Calculated properties

HSE06 (partly with r²SCAN force constants) + T-matrix gives P replacing Al in α-aluminium oxide (q = -2, with off-site relaxation of the phosphorus atom) (remark: not checked against measurements; the defect's scattering is probably a little low; a weak resonance can come from the cell's size) a phonon frequency at the scattering resonance of 3.3 THz.
PBEsol (partly with r²SCAN force constants) + T-matrix predicts that Zr on C's site in 4H-SiC [P63mc] (4H polytype, quasi-cubic (k) C site, charge +1, 1 unpaired electron, Zr relaxed off the site) (remark: not checked against measurements; the defect's scattering is probably a little low; a weak resonance can come from the cell's size; leaves out scattering by the defect's spin or reorientation; from a small supercell, whose images affect the defect strongly) has a phonon frequency at the scattering resonance of 4.2 THz.
PBEsol (partly with r²SCAN force constants) + T-matrix gives interstitial H in diamond cubic Si [Fd-3m] (charge -1) (remark: not checked against measurements; from a small supercell, whose images affect the defect strongly) a phonon frequency at the scattering resonance of 2.9 THz.
HSE06 (partly with r²SCAN force constants) + T-matrix gives Nb replacing Zn in IGZO [R3m] (ordered structure, +3 charge state) (remark: not checked against measurements; the defect's scattering is probably a little low; a weak resonance can come from the cell's size; the real, disordered material conducts heat much less well) a phonon frequency at the scattering resonance of 1.9 THz.
r²SCAN + T-matrix gives La replacing Ga in monoclinic gallia (neutral defect on the octahedrally coordinated Ga site) (remark: not checked against measurements) a phonon frequency at the scattering resonance of 1.3 THz.
PBEsol (partly with r²SCAN force constants) + T-matrix gives Pb replacing Ga in zinc-blende gallium monoarsenide [F-43m] (charge state +1) (remark: not checked against measurements; the defect's scattering is probably a little low; a weak resonance can come from the cell's size; from a small supercell, whose images affect the defect strongly) a phonon frequency at the scattering resonance of 1.4 THz.
r²SCAN + T-matrix gives Hf replacing Be in bromellite (beryllium monoxide) (charge state +2) (remark: not checked against measurements; the defect's scattering is probably a little low; a weak resonance can come from the cell's size; rough, as an atom is too loosely held to be harmonic) a phonon frequency at the scattering resonance of 2.9 THz.
HSE06 (partly with r²SCAN force constants) + T-matrix gives Ru at a substitutional site in carbon [Fd-3m] (charge-neutral) (remark: not checked against measurements; from a small supercell, whose images affect the defect strongly) a phonon frequency at the scattering resonance of 6.4 THz.